Computed values

Crystal	Case	Method	Remark	Result
planar-constrained hexagonal h-AlN with 8.33% of the cations replaced by Gd	wz (0001) in-plane lattice, ε_∥ = 0%, 1 SQS, Al44Gd4N48	HSE06 on r2SCAN+rVV10 geometries	this method missed its lab check; 4f levels left out	theoretical band gap (counting any defect levels) 3.60 eV
w-Al0.75Sc0.25N:(Hf,C) with Hf substituting 2.08% of cations and C substituting 2.08% of anions	σ = 0, single SQS configuration, Al35Sc12HfCN47	r2SCAN+rVV10	the same calculation in HSE06 missed its lab check	theoretical band gap (counting any defect levels) 3.13 eV
Ruddlesden-Popper Sr2ZrO4	(001) film at -2% biaxial strain, space group Pbca	DD-PBE0 on r2SCAN+rVV10 geometries	not checked against measurements	theoretical band gap 6.10 eV
tetragonal (P42/nmc) HfO2 with Sc on 6.25% of the cation sites, compensating vacancies on 1.56% of the O sites and uncompensated vacancies on 3.12% of the O sites	stress-free, one quasi-random Hf30Sc2O61 cell	PBEsol	not checked against measurements; the tetragonal cell is distorted, and is tetragonal only on average	theoretical band gap (counting any defect levels) 1.09 eV
ZrO2 (polar orthorhombic Pca2₁) doped with Sr on 3.12% of the cation sublattice and charge-balanced by vacancies on 1.56% of O sites	(001) thin film, in-plane biaxial strain -1%, one Zr31SrO63 quasirandom supercell, homogeneous ferroelectric switching with the path passing through the tetragonal polymorph	HSE06 on r2SCAN+rVV10 geometries	-	theoretical band gap (at the transition state) 5.30 eV
stack of 5 MoS2 monolayers arranged as AbA BcB AbA BaB AbA	bottom-up stacking notation, uppercase anions	rev-vdW-DF2	not checked against measurements	theoretical band gap 0.93 eV
planar-constrained hexagonal h-Al0.67Sc0.33N with 16.7% of the cations replaced by B	wz (0001) in-plane lattice, ε_∥ = 0%, 1 SQS, Al24Sc16B8N48	HSE06 on r2SCAN+rVV10 geometries	this method missed its lab check	theoretical band gap (counting any defect levels) 2.55 eV
Lu-doped wurtzite AlN with Lu on 8.33% of cation sites	(0001) film, biaxial strain ε = -3%, one Al44Lu4N48 quasirandom cell, lowest-lying unconstrained +P to −P path found, 48 f.u.	HSE06 on r2SCAN+rVV10 geometries	-	theoretical band gap (at the transition state) 4.88 eV
wurtzite AlN with Mg on 16.7% of the cation sites and V on 8.33% of the cation sites	stress-free, one quasi-random Al36Mg8V4N48 cell	r2SCAN+rVV10	the same calculation in HSE06 missed its lab check	theoretical band gap (counting any defect levels) 1.03 eV
Sc-substituted AlN in the rocksalt structure (Sc cation-site fraction 29.2%)	σ = 0, single SQS configuration, Al34Sc14N48	HSE06 on r2SCAN+rVV10 geometries	this method missed its lab check	theoretical band gap (counting any defect levels) 2.70 eV
(Al, Ta) co-doped anatase TiO2 (1 Al_Ti + 1 Ta_Ti in 16 f.u.)	lowest-energy ordering found, stress-free Pmm2 structure	r2SCAN+rVV10	not checked against measurements	theoretical band gap 2.57 eV
antipolar orthorhombic (Pbca) Hf0.5Zr0.5O2 with Y on 12.5% of the cation sites, Ce on 6.25% of the cation sites and compensating vacancies on 3.12% of the O sites	stress-free, one quasi-random Hf13Zr13Y4Ce2O62 cell	r²SCAN	not checked against measurements	theoretical band gap (counting any defect levels) 1.85 eV